DFT results

Calculations on Pd deposited on Pd(100) at 345 K at a rate of 0.001 ML/s with DFT (PBE) yield an intralayer diffusion barrier of 0.730 eV.
With DFT (PBE), we obtain for Ag on Ag(100) at +2% strain, at 290 K and 0.5 ML/s an intralayer diffusion barrier of 0.469 eV and an activation energy for step descent of 0.453 eV.